According to HSE06, Zn8Te7S (space group P-42m) has a calculated fundamental gap including spin–orbit effects of 1.94 eV.